Calculated properties

r²SCAN+U run on ZnMnTi2O6 (space group R3) finished: computed direct band gap = 2.29 eV
PBE0, of the electrons alone, at long wavelengths run on Ba2Hf7O16 (space group R-3) finished: birefringence Δn = 0.040, refractive index = 2.023
Boltzmann equation in r²SCAN+U run on ZnGa2O4 (space group Imma) finished: proportion of κ_lat due to intermode phonon tunnelling at 300 K (Boltzmann transport, r²SCAN+U) = 2.47 %, lattice thermal conductivity anisotropy κ_max/κ_min at 300 K (r2SCAN+U, BTE) = 1.08, lattice thermal conductivity along the least conductive direction at 300 K (BTE, r2SCAN+U) = 18.84 W/(m·K), mean relative phonon linewidth at 300 K (BTE, r2SCAN+U) = 1.71 %, average lattice thermal conductivity at 300 K (r2SCAN+U) = 19.81 W/(m·K); vs experiment: ZnGa2O4 (spinel, Fd-3m): thermal conductivity = 22.13 W/(m K) (single crystal, 298 K)
r²SCAN, for the best-conducting or the mean polarisation run on Y4CI5 (space group C2/m) finished: lowest plasmon energy (best-conducting or mean polarization) = 0.87 eV
HSE06 run on ordered Cd0.8Zn0.2Te (space group I-4), temperature: 300 finished: κ_L,c (300 K, BTE, HSE06) = 4.84 W/(m·K), HSE06 isotope effect P = κ_pure/κ_nat − 1 on the lattice thermal conductivity at 300 K = 1.0 %
r2SCAN run on Nb2Si (space group I4/mcm) finished: computed band gap E_g = 0.00 eV
r2SCAN run on (310)-oriented Mn4Fe2Ga3 surface (space group C2/m) finished: specific surface energy = 1.48 J/m²
DD-RSH-CAM with spin-orbit coupling run on Cd3ZnSe4 (space group P-43m) finished: computed difference between the lowest direct and fundamental band gaps (E_dir − E_g) in DD-RSH-CAM = 0.00 eV
r²SCAN+rVV10 run on K2SnTe2 (space group Cmc21) finished: maximum electron or hole effective mass over all directions = 2.58 m_0
G0W0 from r²SCAN, with spin-orbit coupling where it matters, at 300 K run on Rb3NaTe2 (space group Pmn21), start: r²SCAN, carriers: holes finished: valence-band density of states mass from G₀W₀ = 3.77 m_0
r2SCAN run on RaZrO3 (space group Pm-3m) finished: bulk elastic modulus = 160 GPa
PBEsol, harmonic run on Zr4Pt2N (space group Fd-3m), element: Pt finished: PBEsol frequency of the lowest zone-center optical mode (imaginary given as negative) = 43 1/cm, GGA-PBEsol frequency of the top Gamma-point phonon excluding the LO shift = 482 1/cm, PBEsol frequency of the softest cell-doubling mode (negative values denote imaginary modes) = 11 1/cm, largest imaginary phonon frequency from PBEsol (shown as negative, 0 if none) = 0 1/cm, upper edge of the PBEsol phonon spectrum = 482 1/cm, centroid of the PBEsol phonon density of states = 190 1/cm
r2SCAN run on Ca5Al (space group Pnma) finished: crystallographic density D_x = 1.64 g/cm^3, decomposition energy (negative if stable) = 39 meV atom⁻¹, atomization energy per atom = 2.41 eV atom⁻¹, DOS at the Fermi level = 0.66 per eV per atom
r2SCAN run on (20-1)-oriented Mg2RuSi2 surface (space group C2/m) finished: WF = 3.51 eV
r2SCAN run on BaCaMgP2 (space group P3m1) finished: computed direct band gap = 1.88 eV
r2SCAN run on (01-15)-oriented LiNbO3-type zinc metatitanate surface finished: specific surface energy = 1.22 J/m²
r2SCAN run on CuMn2(PO4)3 (space group P-1) finished: cell volume per atom = 11.6 Å3/atom
strained cells' stresses (r²SCAN+rVV10) run on RbInTe2 (space group I4/mcm) finished: longitudinal modulus C_L as entered in AMSET = 38 GPa
HSE06, on the structure from r²SCANh, of the electrons alone, at long wavelengths run on Ba3In2O6 (space group I4/mmm) finished: refractive index n (HSE06) = 1.984, HSE06 birefringence = 0.050
r2SCAN run on wurtzstannite CZTS finished: computed band gap E_g = 0.39 eV
r2SCAN run on beta-magnesium pyrovanadate finished: bulk elastic modulus = 88 GPa
r2SCAN run on SrNb4O6 (space group P4/mmm) finished: width of the energy window where the principal components of Re ε differ in sign = 0.10 eV, CIELAB chroma = 11, CIELAB lightness = 71, a* (+ red, − green) = -3, b* = 11, smallest eigenvalue of the plasma frequency tensor = 0.62 eV
Boltzmann equation in PET-MAD, on a structure that the potential relaxed and DFT didn't run on mercury selenide (HgSe) (space group F-43m), temperature: 300 finished: mean relative phonon linewidth at 300 K (BTE, machine-learning potential) = 14.53 %
r2SCAN run on strontium bismuth titanate (SrBi4Ti4O15) (space group Cmcm), (311) slab (remark: perhaps lowered by a distortion) finished: specific surface energy = 0.86 J/m²
Boltzmann equation in r²SCAN run on K2HgSnTe4 (space group I-42m) finished: r2SCAN BTE coherent share of κ_lat at 300 K = 12.92 %, r2SCAN anisotropy ratio (max/min) of the lattice thermal conductivity κ_L at 300 K = 2.55, lattice thermal conductivity along the least conductive direction at 300 K (r2SCAN) = 0.41 W/(m·K), mean relative phonon linewidth at 300 K (r2SCAN) = 5.9 %, isotropic average of the lattice thermal conductivity tensor at 300 K (Boltzmann transport, r2SCAN meta-GGA) = 0.61 W/(m·K)
r2SCAN run on ThNiHg (space group Cmcm) finished: crystallographic density D_x = 12.53 g/cm^3, decomposition energy (negative if stable) = -46 meV atom⁻¹, atomization energy per atom = 4.12 eV atom⁻¹, DOS at the Fermi level = 0.54 per eV per atom
r²SCAN+U run on nickel arsenate (Ni3(AsO4)2) (space group Cmce) (remark: without scattering by spins) finished: a-axis lattice thermal conductivity κ_lat at 300 K (r2SCAN+U, phonon BTE) = 14.87 W/(m·K), lattice contribution to the thermal conductivity along b at 300 K (Peierls–Boltzmann equation, r2SCAN with a Hubbard U correction) = 12.98 W/(m·K), c-axis lattice thermal conductivity at 300 K from the Boltzmann transport equation with r2SCAN+U = 16.60 W/(m·K), lattice thermal conductivity along the most conductive direction at 300 K (BTE, r2SCAN+U) = 16.60 W/(m·K), average κ_L at 300 K without isotope scattering (r2SCAN+U, phonon BTE) = 14.96 W/(m·K)
r²SCAN, for the best-conducting or the mean polarisation run on Pd5Al3 (space group Pbam) (remark: above a zero of ε1 at 4.09 eV that is too damped to count) finished: lowest plasmon energy (best-conducting or mean polarization) = 17.97 eV
r²SCAN+rVV10 run on BaGaF5 (space group P212121) finished: shear modulus = 29 GPa, elastic modulus (E) = 74 GPa
r²SCAN+rVV10 run on AuGeTe (space group Pmn21) finished: shear modulus = 14 GPa, elastic modulus (E) = 38 GPa
r²SCAN with the gap of HSE06, with independent particles run on stannite copper manganese tin sulfide finished: film extinction coefficient at 248 nm = 1.06, optical constant n of the film at a wavelength of 248 nm = 2.68
r2SCAN run on SrCa5O6 (space group C2/m) finished: magnetic moment = 0.00 μ_B/atom